DFT results

We ran hybrid DFT (HSE06) on the yttrium–lithium complex (YAl–LiAl) in AlN (aluminum nitride) and found that its metastable transition level above valence band (0/-1) is 1.12 eV and its metastable transition level below conduction band (0/-1) is 4.48 eV.

We ran hybrid DFT (HSE06) on the strontium–scandium complex (SrHf–ScHf) in ferroelectric orthorhombic hafnium oxide and found that its metastable transition level above valence band (-1/-2) is 1.75 eV, its metastable transition level below conduction band (-1/-2) is 4.33 eV, its metastable transition level above valence band (-2/-3) is 1.48 eV and its metastable transition level below conduction band (-2/-3) is 4.61 eV.

We ran hybrid DFT (HSE06) on the lithium–carbon complex (LiGa–CN) in GaN (gallium nitride) (remark: C_N–Li_Ga can rearrange into a lower defect) and found that its metastable transition level above valence band (+2/+1) is 1.28 eV, its metastable transition level below conduction band (+2/+1) is 1.92 eV, its metastable transition level above valence band (+1/0) is 1.96 eV, its metastable transition level below conduction band (+1/0) is 1.24 eV, its metastable transition level above valence band (0/-1) is 1.04 eV and its metastable transition level below conduction band (0/-1) is 2.16 eV.

We ran hybrid DFT (HSE06) on the aluminum–aluminum complex (AlLa–AlLa) in A-lanthanum oxide and found that its metastable transition level above valence band (0/-1) is 5.22 eV and its metastable transition level below conduction band (0/-1) is 0.08 eV.

When Al on Zr's site next to La on Hf's site in HfZrO4 (Pc) (an ordered alloy) is calculated with DFT (r2SCAN), the metastable transition level above valence band (-1/-2) is 0.58 eV.

When the germanium–calcium complex (GeZr–CaZr) in monoclinic zirconia is calculated with DFT (r2SCAN), the metastable transition level above valence band (-1/-2) is 0.68 eV, the metastable transition level above valence band (-2/-3) is 3.67 eV and the metastable transition level above valence band (-3/-4) is 3.26 eV.

When the phosphorus–nitrogen complex (PSi–NO) in hafnon (hafnium silicate) is calculated with hybrid DFT (HSE06), the metastable transition level above valence band (-1/-2) is 5.30 eV and the metastable transition level below conduction band (-1/-2) is 1.94 eV.

We ran hybrid DFT (HSE06) on the zirconium–carbon complex (ZrGa–CO) in β-gallium oxide (remark: C_O–Zr_Ga(+4) has rearranged away from the named sites; C_O–Zr_Ga(+4) may not be converged) and found that its metastable transition level above valence band (+4/+3) is 2.31 eV and its metastable transition level below conduction band (+4/+3) is 1.88 eV.

We ran PBE0 on the nitrogen–germanium complex (NO–GeIn) in bixbyite indium oxide and found that its metastable transition level above valence band (+3/+2) is 1.96 eV, its metastable transition level above valence band (+2/+1) is 1.98 eV and its metastable transition level above valence band (+1/0) is 1.95 eV.

When the vacancy–nitrogen complex (VO–NO) in argutite (germanium dioxide) is calculated with DFT (r2SCAN) (remark: N_O–v_O(+4) may not be converged), the metastable transition level above valence band (+4/+3) is -0.63 eV.

When the vacancy–oxygen complex (VN–ON) in Si2N2O (disilicon dinitride oxide) (Cmc21) is calculated with DFT (r2SCAN), the metastable transition level above valence band (+2/+1) is 1.33 eV and the metastable transition level above valence band (+1/0) is 1.27 eV.

We ran hybrid DFT (HSE06) on the oxygen–carbon complex (O_{i}–C_{Al}) in alpha-alumina (R-3c) and found that its metastable transition level above valence band (+1/0) is 3.04 eV, its metastable transition level below conduction band (+1/0) is 5.07 eV, its metastable transition level above valence band (0/-1) is 2.93 eV, its metastable transition level below conduction band (0/-1) is 5.18 eV, its metastable transition level above valence band (-1/-2) is 6.14 eV and its metastable transition level below conduction band (-1/-2) is 1.97 eV.

When the oxygen–aluminum complex (O_{i}–Al_{Si}) in beta-silicon nitride is calculated with hybrid DFT (HSE06) (remark: the host may rearrange around Al_Si–O_i(-3)), the metastable transition level above valence band (-2/-3) is 2.65 eV and the metastable transition level below conduction band (-2/-3) is 3.12 eV.

When the vacancy–hafnium complex (VZn–HfIn) in InGaZnO4 (IGZO) (P2/m) (ordered mixed crystal) is calculated with hybrid DFT (HSE06), the metastable transition level above valence band (0/-1) is 0.86 eV and the metastable transition level below conduction band (0/-1) is 2.12 eV.

When the hydrogen–zinc complex (H_{i}–Zn_{Ga}) in GaP (gallium phosphide) is calculated with hybrid DFT (HSE06), the metastable transition level above valence band (-1/-2) is 1.40 eV and the metastable transition level below conduction band (-1/-2) is 0.83 eV.

When the vacancy–vacancy complex (VSi–VO) in α-quartz silica is calculated with hybrid DFT (HSE06) (remark: a lower state of v_O–v_Si(+2) may be missing; v_O–v_Si(+2) may not be converged), the metastable transition level above valence band (+2/+1) is 2.35 eV and the metastable transition level below conduction band (+2/+1) is 5.44 eV.